Computed values

Mo-Rh-Zn compound MoRh2Zn (P4/mmm) | PET-MAD-S 1.6 (machine-learned potential) | C44: 136.7 GPa | νH: 0.296 | isotropic aggregate VP: 5.543 km/s | transverse acoustic velocity vT in polycrystalline form: 2.982 km/s | elastic Debye temperature θD: 411.6 K
magnesium cadmium zinc oxide (MgCdZnO3) (P63mc) | PET-OMAD-S (machine-learned potential) | C44: 29.73 GPa | νH: 0.370 | isotropic aggregate VP: 5.524 km/s | transverse acoustic velocity vT in polycrystalline form: 2.512 km/s | elastic Debye temperature θD: 356.8 K
CuScGeS4 (I-4) | PET-OMat-S (machine-learned potential) | C44: 21.99 GPa | νH: 0.345 | isotropic aggregate VP: 4.161 km/s | transverse acoustic velocity vT in polycrystalline form: 2.024 km/s | elastic Debye temperature θD: 237.5 K
PtRh2 (I4/mmm) | PET-MAD-S 1.6 (machine-learned potential) | C44: 147.0 GPa | νH: 0.282 | isotropic aggregate VP: 5.110 km/s | transverse acoustic velocity vT in polycrystalline form: 2.816 km/s | elastic Debye temperature θD: 385.1 K
nickel zinc germanide (NiZnGe) (P4/nmm) | MACE-MPA-0 (machine-learned potential) | C44: 25.31 GPa | νH: 0.363 | isotropic aggregate VP: 4.145 km/s | transverse acoustic velocity vT in polycrystalline form: 1.920 km/s | elastic Debye temperature θD: 263.3 K
CN5Ta6 (R32) | PET-OMat-S (machine-learned potential) | C44: 182.7 GPa | νH: 0.235 | isotropic aggregate VP: 6.509 km/s | transverse acoustic velocity vT in polycrystalline form: 3.830 km/s | elastic Debye temperature θD: 567.7 K
Ba3Se2Te (P-3m1) | PET-OMat-S+D3(BJ) (machine-learned potential) | C44: 29.58 GPa | νH: 0.262 | isotropic aggregate VP: 3.511 km/s | transverse acoustic velocity vT in polycrystalline form: 1.994 km/s | elastic Debye temperature θD: 196.0 K
AlAsBN (R3m) | PET-OMAD-S (machine-learned potential) | C44: 64.11 GPa | νH: 0.251 | isotropic aggregate VP: 7.871 km/s | transverse acoustic velocity vT in polycrystalline form: 4.538 km/s | elastic Debye temperature θD: 648.9 K
ScIn2AlN4 (I-4) | PET-OMAD-S (machine-learned potential) | C44: 75.23 GPa | νH: 0.335 | isotropic aggregate VP: 6.408 km/s | transverse acoustic velocity vT in polycrystalline form: 3.193 km/s | elastic Debye temperature θD: 445.0 K
cesium osmium fluoride (CsOsF6) (R-3m) | GGA-PBEsol | C44: 3.11 GPa | highest spin magnetic moment among all atomic sites: 1.587 μB | νH: 0.311 | isotropic aggregate VP: 2.045 km/s | transverse acoustic velocity vT in polycrystalline form: 1.071 km/s | elastic Debye temperature θD: 134.1 K
beryllium mercury zinc oxide (Be2HgZn3O6) (P3m1) | GGA-PBEsol | C44: 20.30 GPa | νH: 0.395 | isotropic aggregate VP: 5.329 km/s | transverse acoustic velocity vT in polycrystalline form: 2.217 km/s | elastic Debye temperature θD: 339.1 K
FrRb2Ag3Sb2 (R-3m) | PET-MAD-S 1.6 (machine-learned potential) | C44: 12.14 GPa | νH: 0.303 | isotropic aggregate VP: 2.338 km/s | transverse acoustic velocity vT in polycrystalline form: 1.244 km/s | elastic Debye temperature θD: 125.7 K
Cd2MgSTe2 (P3m1) | PET-OMat-S (machine-learned potential) | C44: 10.43 GPa | νH: 0.350 | isotropic aggregate VP: 3.487 km/s | transverse acoustic velocity vT in polycrystalline form: 1.676 km/s | elastic Debye temperature θD: 176.4 K
SrCuSn2Si (I4mm) | PET-OMat-S (machine-learned potential) | C44: 31.14 GPa | νH: 0.345 | isotropic aggregate VP: 3.733 km/s | transverse acoustic velocity vT in polycrystalline form: 1.815 km/s | elastic Debye temperature θD: 211.7 K
calcium magnesium arsenide (CaMg2As2) (P-3m1) | GGA-PBEsol | C44: 42.10 GPa | νH: 0.212 | isotropic aggregate VP: 5.489 km/s | transverse acoustic velocity vT in polycrystalline form: 3.318 km/s | elastic Debye temperature θD: 384.2 K
Ta-Pt-Al compound Ta2PtAl3 (P63/mmc) | EAM (force field) (remark: doubtful: it relaxed to a cell whose proportions differ from the given one's by over 8%) | C44: 21.68 GPa | νH: 0.403 | isotropic aggregate VP: 4.041 km/s | transverse acoustic velocity vT in polycrystalline form: 1.627 km/s | elastic Debye temperature θD: 213.9 K
Zr-Au-Cu compound ZrAuCu (P-6m2) | EAM (force field) | C44: 19.00 GPa | νH: 0.403 | isotropic aggregate VP: 3.734 km/s | transverse acoustic velocity vT in polycrystalline form: 1.507 km/s | elastic Debye temperature θD: 194.8 K
Mg-La-Y compound MgLa3Y2 (P4/mmm) | SevenNet-0 (machine-learned potential) | C44: 5.30 GPa | νH: 0.429 | isotropic aggregate VP: 2.699 km/s | transverse acoustic velocity vT in polycrystalline form: 0.950 km/s | elastic Debye temperature θD: 99.60 K
Co-Ni-Ag-Al compound CoNi2AgAl4 (P4/mmm) | SevenNet-0 (machine-learned potential) | C44: 54.32 GPa | νH: 0.376 | isotropic aggregate VP: 5.565 km/s | transverse acoustic velocity vT in polycrystalline form: 2.485 km/s | elastic Debye temperature θD: 355.0 K
lithium lead antimonide (LiPbSb) (P4/nmm) | PET-OMAD-S+D3(BJ) (machine-learned potential) | C44: 10.06 GPa | νH: 0.333 | isotropic aggregate VP: 2.892 km/s | transverse acoustic velocity vT in polycrystalline form: 1.448 km/s | elastic Debye temperature θD: 168.7 K
As3Ga5InSb3 (P3m1) | PET-MAD-S 1.6 (machine-learned potential) | C44: 29.52 GPa | νH: 0.253 | HV (empirical estimate): 4.882 GPa | isotropic aggregate VP: 4.241 km/s | transverse acoustic velocity vT in polycrystalline form: 2.438 km/s | elastic Debye temperature θD: 269.4 K
scandium vanadium nitride (ScVN2) (R-3m) | PET-MAD-S 1.6 (machine-learned potential) | C44: 180.8 GPa | νH: 0.239 | isotropic aggregate VP: 9.456 km/s | transverse acoustic velocity vT in polycrystalline form: 5.539 km/s | elastic Debye temperature θD: 856.4 K
Al4InNP4 (R3m) | GGA-PBEsol | C44: 35.15 GPa | νH: 0.347 | HV (empirical estimate): 4.600 GPa | isotropic aggregate VP: 6.456 km/s | transverse acoustic velocity vT in polycrystalline form: 3.128 km/s | elastic Debye temperature θD: 390.6 K
magnesium silver phosphide (MgAgP) (P4/nmm) | DFT-LDA | C44: 40.50 GPa | νH: 0.327 | isotropic aggregate VP: 5.174 km/s | transverse acoustic velocity vT in polycrystalline form: 2.623 km/s | elastic Debye temperature θD: 341.8 K
sodium aluminum molybdenum oxide (NaAlMo2O8) (P-3m1) | PET-MAD-S 1.6 (machine-learned potential) | C44: 15.43 GPa | νH: 0.290 | isotropic aggregate VP: 4.908 km/s | transverse acoustic velocity vT in polycrystalline form: 2.667 km/s | elastic Debye temperature θD: 368.2 K
lanthanum gallium telluride (La2GaTe) (P4/mmm) | HISS | C44: 18.33 GPa
Mg-Sc-Ni compound Mg2Sc2Ni (I4/mmm) | MACE-MPA-0 (machine-learned potential) | C44: 39.20 GPa | νH: 0.271 | isotropic aggregate VP: 5.467 km/s | transverse acoustic velocity vT in polycrystalline form: 3.062 km/s | elastic Debye temperature θD: 371.1 K
SrZrSb (I4/mmm) | MACE-MPA-0 (machine-learned potential) | C44: 27.35 GPa | νH: 0.261 | isotropic aggregate VP: 3.730 km/s | transverse acoustic velocity vT in polycrystalline form: 2.122 km/s | elastic Debye temperature θD: 227.5 K
BGa2P3 (I-4m2) | PET-OMAD-S (machine-learned potential) | C44: 74.52 GPa | νH: 0.250 | HV (empirical estimate): 9.235 GPa | isotropic aggregate VP: 6.786 km/s | transverse acoustic velocity vT in polycrystalline form: 3.918 km/s | elastic Debye temperature θD: 504.7 K
scandium carbide (Sc3C2) (R-3m) | SevenNet-0 (machine-learned potential) | C44: 18.47 GPa | νH: 0.249 | isotropic aggregate VP: 5.750 km/s | transverse acoustic velocity vT in polycrystalline form: 3.325 km/s | elastic Debye temperature θD: 433.9 K
Cu2GeMgSe4 (I-42m) | PET-MAD-S 1.6 (machine-learned potential) | C44: 32.23 GPa | νH: 0.333 | isotropic aggregate VP: 4.242 km/s | transverse acoustic velocity vT in polycrystalline form: 2.121 km/s | elastic Debye temperature θD: 250.2 K
Cd7S6Se (R3m) | Stillinger-Weber (force field) | C44: 37.25 GPa | νH: 0.228 | isotropic aggregate VP: 4.767 km/s | transverse acoustic velocity vT in polycrystalline form: 2.830 km/s | elastic Debye temperature θD: 318.2 K